Calculated properties

compound, symmetry, system, theory, remark, result
surface reaction WCl* + H* = W* + HCl* on the (110) facet of W, -, -, RPBE//rev-vdW-DF2, "only an estimate, as no saddle converged", activation barrier with respect to the separately adsorbed reactants 2.67 eV
amorphous InGaZnO4, -, "O atom (bonded to 2 In, 1 Ga and 1 Zn; 2.95 Å from the defect) at an O vacancy (charge 0; the missing O was bonded to 2 In and 2 Ga; nearest metals In at 1.6 Å, Ga at 2.0 Å, Ga at 2.4 Å, In at 2.6 Å and Zn at 2.9 Å)", HSE06 on r2SCAN geometries, such values missed their lab check; a learned potential made the glass, ¹⁷O NMR quadrupolar coupling parameter C_Q 1.91 MHz
wurtzite-structure AlN containing 16.7 at.% gallium and 16.7 at.% lanthanum relative to total cations, -, "fully relaxed Al32Ga8La8N48 supercell, one special quasi-random structure", LDA, -, longitudinal acoustic velocity along c (open circuit) 8.16 km s⁻¹
MoOF2* → MoF2* + O* on Mo(111), -, -, harmonic transition-state theory on RPBE//rev-vdW-DF2, -, "log10 k_fwd (s⁻¹) at 200 °C 8.4; log10 k_fwd (s⁻¹) at 300 °C 9.3; log10 k_fwd (s⁻¹) at 400 °C 9.9; log10(k_rev/s⁻¹) at 300 °C, per site at unit coverages 10.7"
InCl3 adsorbate on the clean (111) surface of iridium, -, "coverage 0.98 per nm², reacted: split into InCl2 (on Ir) and Cl (on Ir), 1 In-Cl bond opened", r2SCAN+rVV10, "this method missed its lab check; counts from the monomer, though the vapour can be largely dimers; other products may be lower", reactive adsorption energy E_ads vs. gas-phase adsorbate (more negative = stronger binding) -3.03 eV
baddeleyite-type HfO2, -, "interstitial Mo atom, charge +3, spin 1/2, about C1 symmetry, nucleus: O with 1 Mo at 2.09 Å, 3 Hf at 2.10 to 2.28 Å and 1 O at 2.40 Å, 2.09 Å from the atom with the most spin", HSE, -, ¹⁷O A-tensor eigenvalue of smallest magnitude 1.31 MHz; intermediate-magnitude principal value of the ¹⁷O hyperfine tensor -1.36 MHz; largest-magnitude principal value of the ¹⁷O hyperfine tensor -14.6 MHz; core spin-polarisation contribution to A_iso(¹⁷O) 2.36 MHz
adsorbed CHCC on Al/Co-terminated CoAl(110), -, -, r2SCAN+rVV10//rev-vdW-DF2, the same calculation in rev-vdW-DF2 missed its lab check; the slab's lower magnetic state isn't used, "E_f (vs. CH4(g), H2(g)) 4.70 eV"
aqueous [Bi(NH3)6(H2O)]³⁺, -, "capped octahedral, singlet", ωB97M-V/SMD//B3LYP-D4 with no outer waters, -, lowest Wiberg bond order from Bi to ammonia 0.28; highest Wiberg bond order from Bi to ammonia 0.38; Bi–O(H2O) WBI 0.12
gas-phase DEA reaction GeBr2I + e⁻ → GeBrI + Br⁻, -, -, ωB97M-V//ωB97X-D3(BJ), not checked against measurements, thermodynamic energy threshold E_thr at 0 K -1.75 eV
a shorted capacitor of wurtzite Al0.67Sc0.33N (0001) between Al-ended CoAl(001) electrodes, -, "8 cation planes thick, ordered alloy with zigzag chains of the rarer cation, CsCl-type CoAl strained to fit the film, abrupt single-domain model", RPBE on r2SCAN+rVV10 geometries, the same calculation in r2SCAN+rVV10 missed its lab check; sensitive to spin; includes any change in the interface's bonding, change in electron Schottky barrier height on polarization reversal (P away from minus toward the electrode) -0.82 eV
bare TiN(100) surface, -, "MoOF4 adsorbed, in-plane cell area 1.16 nm²", transition-state theory on rev-vdW-DF2//r2SCAN+rVV10, not checked against measurements, Arrhenius activation energy for molecular desorption (250 °C) 4.08 eV; log10 of the rate constant for non-dissociative desorption in s⁻¹ at 150 °C -30.6; log10 of the rate constant for non-dissociative desorption in s⁻¹ at 250 °C -21.3; log10 of the rate constant for non-dissociative desorption in s⁻¹ at 350 °C -15.0; log10 of the rate constant for non-dissociative desorption in s⁻¹ at 450 °C -10.5
"amorphous mixed oxide of indium, gallium and zinc in the atomic proportions 2:1:1", -, "O atom (bonded to 1 In, 1 Ga and 1 Zn; 1.76 Å from the defect) at interstitial H (charge -1; as a hydroxyl; nearest metals In at 2.5 Å, In at 2.7 Å, Zn at 2.8 Å, Zn at 2.8 Å and In at 2.9 Å)", HSE06 on r2SCAN geometries, "such values missed their lab check; a learned potential made the glass; the structure isn't a minimum in HSE06; metals trap two of the electrons, and in HSE06 such forms are almost never as stable as charge +1; includes a lasting rearrangement of the glass; the sign means little, as η is near 1", ¹⁷O NMR quadrupolar coupling parameter C_Q 4.61 MHz
Cs (single atom) / free-standing pristine 1L 1T-HfS2, -, as adsorbed, r2SCAN+rVV10, this method missed its lab check, distance of the atom from the monolayer mid-plane 4.11 Å
clean (001) surface of silicon with 2×1 periodicity, -, "reaction PH3(g) → PH2* + H* (dissociative adsorption; PH2 goes to the Si atom and H to the P atom) at the two atoms of one dimer (bare Si and bare P), in-plane supercell area 2.36 nm²", rev-vdW-DF2//r2SCAN+rVV10, not checked against measurements, "reaction energy with the separated reactants as the zero of energy, to the product -1.41 eV"
an adatom of Na on free-standing monolayer InSe, -, -, r2SCAN+rVV10, -, equilibrium charge state at midgap 1 e
WHCl → WCl + H (gas phase), -, -, CCSD(T)//ωB97X-D3(BJ), not checked against measurements, bond cleavage energy at 0 K 2.96 eV
amorphous In-Ga oxide (In:Ga = 3:1), -, metal with a share of the trapped electrons at an O vacancy holding one H (charge -1; with two electrons trapped on metals), HSE06 on r2SCAN geometries, such values missed their lab check; a learned potential made the glass; most sites may ionize in a larger cell; most sites are probably less stable than at charge +1, mean absolute ⁷¹Ga NQCC (C_Q) across 6 sites where that atom is Ga 26.2 MHz; absolute ⁷¹Ga C_Q (lowest of 6 sites where that metal is Ga) 15.8 MHz; max abs(C_Q) of ⁷¹Ga for 6 sites with Ga as that atom 36.4 MHz; 1σ variability of the ⁷¹Ga QCC magnitude (C_Q) among 6 Ga sites 7.5 MHz
polar orthorhombic (Pca21) Hf0.5Zr0.5O2 with Fe on 6.25% of the cation sites and compensating vacancies on 1.56% of the O sites, -, "σ = 0, Hf15Zr15Fe2O63 SQS (one configuration), monodomain, direction 1 = longest axis, direction 3 = +P defined from the fluorite structure", r²SCAN, not checked against measurements, elastic constant C11 310 GPa; elastic constant C22 375 GPa; elastic constant C33 379 GPa; elastic constant C23 119 GPa; elastic constant C13 85 GPa; elastic constant C12 113 GPa
"metal-insulator-metal stack (amorphous SiO2, W(110) electrodes, O excess of 1.8 atoms/nm²)", -, O atom (bonded to 2 Si at 1.62 to 1.63 Å with an angle of 133°; 3.2 Å into the amorphous SiO2 from the electrode's outer plane) in a stack, PBEsol ΔSCF on r2SCAN geometries, "atoms' shifts narrowly missed their lab check; one small model of the interface; the stack has a lower, rebuilt form; the oxide's binding energies are probably too high", "O 1s binding energy relative to the Fermi level, calibrated to one measured line 532.34 eV"
amorphous In-Ga-Zn oxide (In:Ga:Zn = 5:1:3), -, "O atom (bonded to 2 In, 1 Ga and 1 Zn; 3.37 Å from the defect) at interstitial H (charge +1; as a hydroxyl; nearest metals In at 2.3 Å, In at 2.5 Å, In at 2.6 Å, Ga at 2.6 Å and In at 3.2 Å)", r²SCAN, such values missed their lab check; a learned potential made the glass, ¹⁷O NMR quadrupolar coupling parameter C_Q 4.06 MHz; EFG asymmetry parameter η 0.43
clean ruthenium (0001) surface, -, "reaction Ru(chd)(CO)3 → C9H7O3Ru* + H* (by C-H scission; Ru(chd)(CO)3 = tricarbonyl(1,3-cyclohexadiene)ruthenium) at a full inhibitor layer of butanal (bound by butanal → C4H7O* + ½ H2; 3.8 per nm²), in-plane cell area 1.57 nm²", optB88-vdW//r2SCAN+rVV10, "not checked against measurements; the inhibitors move aside, over an unknown barrier", "saddle-point energy relative to the isolated reactants 0.36 eV; E_a from the adsorbed state 1.23 eV; shift of the transition-state energy by the inhibitor, inhibited less uninhibited surface, each at its best site 2.50 eV"
Si, -, "substitutional Au impurity neighboring an interstitial F atom, charge +1, spin 1/2, about Cs symmetry, nucleus: Au with 6 Si at 2.44 to 2.91 Å and 1 F at 2.57 Å, part of the defect, 2.46 Å from the atom with the most spin", PBEsol on HSE06 geometries, transition-metal guests' couplings missed their lab check, isotropic hyperfine parameter a for ¹⁹⁷Au -27.4 MHz; gold-197 anisotropic hf parameter b (A∥ = a + 2b) 11.1 MHz
carbon dangling bond back-bonded to three silicon atoms near the interface of SiO2 on the polar basal faces of 4H-SiC (model #2), -, "0.8 Å into the 4H-SiC from interface 2, the C face, (000-1), of 4H-SiC against SiO2, total charge 0, reaction: C• + H2 → C-H + H", LC-ωPBE, one path at one site in one model; the same calculation in HSE06 missed its lab check, "E_IS − E(DB⁰) − E(H2, gas) 0.01 eV; apparent activation energy relative to the separated neutral dangling bond and gas-phase H2 1.00 eV; energy of the final state with respect to the neutral dangling bond plus free H2 0.07 eV; energy of the separated products relative to the separated reactants 0.06 eV"
rhombohedral Sb2Te3, R-3m, Y on Sb's site, DD-RSH-CAM, -, "nearest-neighbour distance d_NN of Y (neighbour: Te), charge 0 3.05 Å; off-center displacement of Y (charge state 0) 0.12 Å"
TaN, P-6m2, "WC-type structure, in tension along [10-11], other stresses relaxed", r²SCAN, -, transverse strain along [-12-10] at 12.5% tensile strain -2.0 %; transverse strain along [-12-10] at 13.8% tensile strain -2.1 %; transverse strain along [-12-10] at 15% tensile strain -2.2 %
gaseous ZnCl(dmae), -, name: chloro(2-dimethylaminoethoxo)zinc, ωB97M-V//ωB97X-D3(BJ), -, "Zn 4s character of the excess-electron orbital in the relaxed anion 54 %; Cl 3p character of the excess-electron orbital in the relaxed anion 8 %; O 2p character of the excess-electron orbital in the relaxed anion 5 %; proportion of the additional electron's orbital in the relaxed negative ion not described by the free atoms' occupied shells 24 %; r_rms (added-electron orbital, anion at its optimized geometry) 2.1 Å"
a-GaZnO (Ga:Zn = 1:2), -, "O atom (bonded to 1 Ga and 2 Zn; to 1 Ga and 3 Zn without the defect; 1.64 Å from the defect) at interstitial H (charge -1; as a hydroxyl; nearest metals Ga at 2.3 Å, Ga at 2.5 Å, Ga at 2.6 Å, Zn at 3.1 Å and Zn at 3.1 Å)", LAK on r2SCAN geometries, "such values missed their lab check; a learned potential made the glass; metals trap two of the electrons, and in HSE06 such forms are almost never as stable as charge +1", ¹⁷O NMR quadrupolar coupling parameter C_Q 3.09 MHz
Ni(CH3N(CH2)CH2CH2N(CH3)CH3)* on Al/Ni-terminated NiAl(110), -, -, optB88-vdW//rev-vdW-DF2, the same calculation in rev-vdW-DF2 missed its lab check, "formation energy relative to Ni(s), CH4(g), NH3(g) and H2(g) 5.25 eV"
the gas-phase protolysis SiBr4 + N2H4 → SiBr3NHNH2 + HBr, -, -, transition-state theory with Eckart tunneling on r2SCAN-D4//ωB97X-D3(BJ), the same calculation in ωB97M-V missed its lab check on rates, "log10 k at 100 °C (high-pressure limit, k in cm³ molecule⁻¹ s⁻¹) -18.6; log10 k at 200 °C (high-pressure limit, k in cm³ molecule⁻¹ s⁻¹) -17.7; log10 k at 300 °C (high-pressure limit, k in cm³ molecule⁻¹ s⁻¹) -17.1; log10 k at 400 °C (high-pressure limit, k in cm³ molecule⁻¹ s⁻¹) -16.6"
Al* + RuCl2(CO)3* → AlCl* + RuCl(CO)3* on Al-terminated RuAl(100), -, -, RPBE//rev-vdW-DF2, this method puts whole depositions too far uphill, Δ_rE for separately adsorbed species -0.30 eV
dissociation of adsorbed C2 into 2 C adatoms on Cu(111), -, -, r2SCAN+rVV10//rev-vdW-DF2, "the same calculation in rev-vdW-DF2 missed its lab check; only an estimate, as no saddle converged; the top lies below the separated reactants or products", activation energy from the adsorbed reactant 2.83 eV
seventh intermediate in the aqueous cleavage of the Si-N bond of SiH(NH2)2-NHSiH3 (a cluster model of hydrogen-rich nitride or polysilazane) by water (helped by H3PO4), -, "3 further explicit waters, etchant at 1 mol/L, associative path; at this point: adduct", B3LYP-D4/C-PCM, -, d(Si–N) for the bond to the leaving group 2.001 Å; internuclear separation R(Si–O) of the new bond 1.649 Å; bond angle between the newly attached and departing groups 93 degrees